crystal; space group; case; method; result
Ba4SnSb; I41/amd; -; r²SCAN+rVV10; magnetic moment 0.2 μB/atom
MgMnTiS4; #74; -; DFT-r2SCAN; bulk modulus 73 GPa
Cd2Sn2As3P; #5; -; r²SCAN+rVV10; lattice thermal conductivity in its best direction at 300 K by the Boltzmann equation in r2SCAN 8.62 W/(m K)
Na2Sn2Bi; #65; -; Meep, on r²SCAN+rVV10; "wire-grid extinction ratio at 193 nm 7.3 dB; wire-grid transmittance at 193 nm 26 %"
Cs4As3; #63; -; r²SCAN+rVV10; formation energy -0.6 eV/atom
Sr3Sc4O9; #146; -; the Bethe-Salpeter equation (on r²SCAN's bands); "binding energy of the lowest singlet exciton by the Bethe-Salpeter equation 0.847 eV; height of the lowest singlet exciton above the lowest triplet 97.6 meV; best-polarised oscillator strength of the first bright exciton 0.7 per nm³; total oscillator strength of the first bright exciton 0.22 per nm³; separation of the lowest singlet from the first that isn't dark 0.000 meV; height of the first bright exciton above the lowest singlet 0.000 meV"
Cu2MoO5; #12; temperature: 300; Boltzmann equation in the hybrid HSE06; "mean width of the phonons, as a share of their frequency, at 300 K by the Boltzmann equation in HSE06 6.30 %; share of the lattice thermal conductivity that is tunnelling between modes at 300 K by the Boltzmann equation in HSE06 29.00 %"
ZrVO4; #13; -; r²SCAN+U; "largest atomic moment 0.77 μB; magnetisation 0.00 T; lead of parallel spins over the best other order -1 meV per magnetic atom"
HgSbP; #160; -; rev-vdW-DF2; "density 6.98 g/cm³; energy above competing phases 111 meV/atom; states at Fermi level 0.14 per eV per atom"
CaMg2Bi2; #164; -; DFT-HSE06; calculated least direct gap 1.13 eV
MgZnTe2; #122; temperature: 900, bands: hse06, carriers: electrons, doping: 19; strained cells' stresses (r²SCAN+rVV10); longitudinal modulus, as AMSET was given it 68 GPa
Ba3VO6; Cmc21; -; DFT-HSE06; "calculated least direct gap 1.15 eV; calculated band gap with spin-orbit coupling 1.13 eV"